First-principles data

We ran r2SCAN meta-GGA on Ti6Hf2CN3 in C2/m (-1.5% [100] uniaxial strain) and found that its length of lattice vector a is 9.987 Å, its b-axis lattice constant is 6.236 Å, its c-axis lattice parameter is 5.104 Å, its density is 7.301 g/cm3, its mean nearest-neighbour (NN) spacing is 2.110 Å and its minimum first-shell distance around Ti is 2.088 Å.
When Nb2SrPbO6 in P4/mmm (-2.4% biaxial strain parallel to (001)) is calculated with r2SCAN meta-GGA, the length of lattice vector a is 3.946 Å, the c-axis lattice parameter is 8.255 Å, the density is 7.450 g/cm3, the mean nearest-neighbour (NN) spacing is 2.155 Å, the minimum first-shell distance around Pb is 2.790 Å and the longest Pb–neighbour distance in the first coordination sphere is 2.897 Å.
We ran DFT (PBEsol) on ordered In0.5Ga0.5Sb in P3m1 (-1% biaxial strain parallel to (0001)) and found that its length of lattice vector a is 4.410 Å, its c-axis lattice parameter is 7.389 Å, its density is 5.712 g/cm3, its mean nearest-neighbour (NN) spacing is 2.688 Å, its minimum first-shell distance around In is 2.763 Å and its longest In–neighbour distance in the first coordination sphere is 2.819 Å.
When Sn2Ge3Te5 in C2/m is calculated with DFT (PBE), the length of lattice vector a is 14.48 Å, the b-axis lattice constant is 4.348 Å, the c-axis lattice parameter is 10.66 Å, the density is 6.215 g/cm3, the mean nearest-neighbour (NN) spacing is 3.024 Å and the β angle of the conventional unit cell is 119.5 degrees.
We ran DFT (PBE) on ordered AlP0.875As0.125 in R3m (-0.75% biaxial strain parallel to (0001)) and found that its length of lattice vector a is 3.883 Å, its c-axis lattice parameter is 76.97 Å, its density is 2.516 g/cm3, its mean nearest-neighbour (NN) spacing is 2.382 Å, its minimum first-shell distance around As is 2.421 Å and its longest As–neighbour distance in the first coordination sphere is 2.471 Å.
We ran DFT (PBE) on Au3Ag3Sn2 in P4mm (at 10 GPa) and found that its length of lattice vector a is 3.521 Å, its c-axis lattice parameter is 11.68 Å, its density is 13.21 g/cm3, its mean nearest-neighbour (NN) spacing is 2.848 Å and its d_avg (Au site to first-shell neighbours) is 3.026 Å.
We ran r2SCAN meta-GGA on TiZr2O6 in I4/mmm and found that its length of lattice vector a is 3.537 Å, its c-axis lattice parameter is 15.02 Å, its density is 5.767 g/cm3 and its mean nearest-neighbour (NN) spacing is 2.156 Å.
When VMn3O8 in Pmmm (+1.5% biaxial strain in the (010) plane) is calculated with DFT (PBE) (remark: doubtful), the length of lattice vector a is 2.904 Å, the b-axis lattice constant is 6.280 Å, the c-axis lattice parameter is 6.449 Å, the density is 4.853 g/cm3, the mean nearest-neighbour (NN) spacing is 1.910 Å and the minimum first-shell distance around O is 1.899 Å.